DFT results

At the r²SCAN level, He bound to the Mo vacancy in cubic Al1 Mo3 [Pm-3n] (He next to 10 Mo and 4 Al) shows a q_Bader(He) of -0.12 e and a V_Bader(He) of 5.4 Å³.